BiFeSrBaO₆ [F4̄3m], +2.4% isotropic strain within the (001) plane
functional: DFT (LDA)
remark: not the ground state; doubtful
mean density of states in a window of roughly ±0.2 eV centred on EF: 0.080 states/eV per atom
spin polarisation in the vicinity of the Fermi level: -72.21 %

ZrTa2NbN4 [Cmmm], at 4.5 GPa
functional: DFT-PBE
mean density of states in a window of roughly ±0.2 eV centred on EF: 0.382 states/eV per atom

Pd₆ZnBBi [P6̄]
functional: DFT-r2SCAN
mean density of states in a window of roughly ±0.2 eV centred on EF: 0.427 states/eV per atom

Ga₂Pt₂Y [I4/mmm]
functional: RPBE
mean density of states in a window of roughly ±0.2 eV centred on EF: 0.503 states/eV per atom

WVN₂ [P4/mmm]
functional: DFT-PBE
mean density of states in a window of roughly ±0.2 eV centred on EF: 0.734 states/eV per atom
Fermi velocity averaged over the Fermi surface: 4.290 10⁵ m/s
spin polarisation in the vicinity of the Fermi level: 17.90 %
largest atomic spin magnetic moment: 1.002 μ_B

PtRuNi2Si4 [Pm]
functional: DFT-PBEsol
mean density of states in a window of roughly ±0.2 eV centred on EF: 0.334 states/eV per atom

CdGe₂SiTe₅ [P3m1]
functional: DFT (LDA)
mean density of states in a window of roughly ±0.2 eV centred on EF: 0.605 states/eV per atom

ZrLaBr₂, freestanding sheet, +3.6% in-plane biaxial strain
functional: DFT-r2SCAN
mean density of states in a window of roughly ±0.2 eV centred on EF: 1.071 states/eV per atom
energy relative to the unstrained structure: 17.11 meV per atom
mean normal membrane stress (tension positive): 2.460 N/m

Al₃TiNi₄ [Im3̄m], at the lattice parameters of Ni₄Al₃Sn
functional: DFT (LDA)
mean density of states in a window of roughly ±0.2 eV centred on EF: 0.636 states/eV per atom
largest atomic spin magnetic moment: 0.000 μ_B

double perovskite MoCoBa₂O₆, +2% biaxial strain in (001), no Poisson relaxation
functional: DFT-r2SCAN
remark: doubtful: the cells may differ in a second way, such as a distortion that only some of them made, so their differences needn't come from the stated change
mean density of states in a window of roughly ±0.2 eV centred on EF: 0.312 states/eV per atom
energy relative to the unstrained structure: 0.725 meV per atom
mean in-plane stress (negative in compression): 4.619 GPa

CuZr [Cmcm]
functional: DFT-r2SCAN
mean density of states in a window of roughly ±0.2 eV centred on EF: 0.856 states/eV per atom

NiCoHfSi₂ [I4̄m2], -0.75% isotropic strain within the (100) plane
functional: DFT-PBE
mean density of states in a window of roughly ±0.2 eV centred on EF: 0.529 states/eV per atom
spin polarisation in the vicinity of the Fermi level: 5.11 %
largest atomic spin magnetic moment: 0.566 μ_B